First-principles data

- orthorhombic Sn$_3$InBa$_2$ (space group #69): DFT (r2SCAN) reflectance (450 nm) 43 %, reflectance (550 nm) 46 %, reflectance (633 nm) 47 %, reflectance (650 nm) 47 %
- tetragonal HfLuH$_4$ (space group #123): DFT (r2SCAN) reflectance (450 nm) 40 %, reflectance (550 nm) 39 %, reflectance (633 nm) 41 %, reflectance (650 nm) 42 %
- YCu2Al2 (space group I4/mmm): DFT (r2SCAN) reflectance (450 nm) 50 %, reflectance (550 nm) 48 %, reflectance (633 nm) 54 %, reflectance (650 nm) 56 %
- ScNi4Pt (space group F-43m): DFT (r2SCAN) reflectance (450 nm) 56 %, reflectance (550 nm) 58 %, reflectance (633 nm) 63 %, reflectance (650 nm) 64 %
- cubic GaNiMnCr (space group #216): DFT (r2SCAN) reflectance (450 nm) 39 %, reflectance (550 nm) 43 %, reflectance (633 nm) 48 %, reflectance (650 nm) 49 %
- orthorhombic RhCaSr$_3$ (space group #46): DFT (r2SCAN) reflectance (450 nm) 49 %, reflectance (550 nm) 47 %, reflectance (633 nm) 53 %, reflectance (650 nm) 54 %
- tetragonal SnCuRh$_2$ (space group #123): DFT (r2SCAN) reflectance (450 nm) 51 %, reflectance (550 nm) 51 %, reflectance (633 nm) 53 %, reflectance (650 nm) 53 %
- orthorhombic Zn$_3$Cu$_2$Ni$_2$ (space group #65): DFT (r2SCAN) reflectance (450 nm) 52 %, reflectance (550 nm) 58 %, reflectance (633 nm) 65 %, reflectance (650 nm) 65 %
- orthorhombic Sn$_7$Cu$_2$La$_3$ (space group #65): DFT (r2SCAN) reflectance (450 nm) 56 %, reflectance (550 nm) 57 %, reflectance (633 nm) 60 %, reflectance (650 nm) 60 %
- tetragonal MoNb$_4$Ti$_4$ (space group #139): DFT (r2SCAN) reflectance (450 nm) 54 %, reflectance (550 nm) 55 %, reflectance (633 nm) 59 %, reflectance (650 nm) 60 %
- monoclinic Zn$_5$Cu$_4$Si (space group #12): DFT (r2SCAN) reflectance (450 nm) 64 %, reflectance (550 nm) 68 %, reflectance (633 nm) 70 %, reflectance (650 nm) 71 %
- hexagonal Bi$_2$Ca$_3$Sb (space group #193): r²SCAN+rVV10 reflectance (450 nm) 41 %, reflectance (550 nm) 34 %, reflectance (633 nm) 48 %, reflectance (650 nm) 48 %